When Fe in Im3̄m (fully relaxed (112)[111̄] shear deformation) is calculated with PBEsol, the distance between the Fe-Fe neighbours that the load stretches most (at 17.5% shear strain) is 2.599 Å and the distance between the Fe-Fe neighbours that the load stretches most (at 21% shear strain) is 2.644 Å.